First-principles data

Crystal, Space group, Functional, Wavelength (dip in reflectance) [nm], Reflectance (dip in reflectance) [%]
Sr2Cu4SnSb3, "P-4m2, tetragonal", r²SCAN, 630, 33
LaAu2AlSn, P4/nmm, r²SCAN, 660, 48
BaIrN, "P4_2/mmc, tetragonal", r²SCAN, 480, 36
Y2Zn5Al3, P-4m2, r²SCAN, 420, 56
LaIr2Ge2, "I4/mmm, tetragonal", r²SCAN, 490, 41
BaAg2Al3, C2/m, r²SCAN, 570, 61
Y5PdSe4, "C2/m, monoclinic", r²SCAN, 400, 17
TbPuPBr2, "P3m1, trigonal", r2SCAN+rVV10, 580, 15